DFT results

orthorhombic CaTiO3 by derived from HSE06, and from the study of doping limits (r2SCAN, against HSE06's band edges) -> energy difference between the n-type and p-type doping limits 3.66 eV
GdMoO4F (space group P21/c) by r2SCAN+U -> ΔE_f -2.96 eV atom⁻¹
DyPt2In (space group P63/mmc) by r²SCAN -> atomic volume 20.1 Å3/atom
Ir2SbO6 (space group C2/m) by HSE -> theoretical E_g 1.12 eV
TlAc4Te3 (space group I4/mmm), (001) face by r2SCAN+rVV10 -> surface energy γ 0.64 J m⁻²
β-PbO (space group Pbcm) by G0W0 with spin-orbit coupling -> theoretical E_g 3.06 eV [lab value: band gap = 2.8 eV (massicot)]
Y3GaO6 (space group Cmc21) by a search for surface states (r2SCAN) -> theoretical extent of unoccupied surface states into the band gap 0.37 eV, theoretical intrusion of filled surface bands into the bulk gap 0.03 eV, theoretical energy range of the band gap covered by surface states 0.40 eV
La2ZnO4 (space group Pnma), (210) surface by r²SCAN -> IP 4.94 eV
Zr3Cu4Ge6 (space group I4/mmm) by r2SCAN+rVV10 -> theoretical E_g 0.00 eV
Pd7Au4Hg (space group P-1) by r²SCAN -> bulk modulus B_0 165 GPa
Ho3Te2 (space group Pnma), (201) face by r²SCAN -> surface energy γ 0.80 J m⁻²
RhTe2 (space group Pa-3), (201) face by r2SCAN+rVV10 -> workfunction 4.79 eV
Sr2Pt4Si2As (space group I-4m2), interstitial H by r²SCAN -> interstitial hydrogen binding energy -0.26 eV, ΔV_rel(H_i) 11.5 Å3, net spin moment change of the simulation cell after inserting one hydrogen atom 0.00 μ_B
Zr4Pd2N (space group Fd-3m), (111) face by r²SCAN -> non-dissociative H2O adsorption energy with the r2SCAN functional -1.01 eV
TiSiO4 (space group F-43m), Sb on Si's site by r2SCAN, against HSE06's band edges -> position of the defect's donor level below E_CBM 3.00 eV, acceptor ionisation energy (E_A − E_V) 2.94 eV, depth of the defect's deepest level from the nearer band edge 2.92 eV
BaTi5O11 (space group P21/c), Rb_{Ba} by the study of a defect (r2SCAN, against HSE06's band edges) -> defect formation energy at mid-gap under the most favorable growth conditions 0.79 eV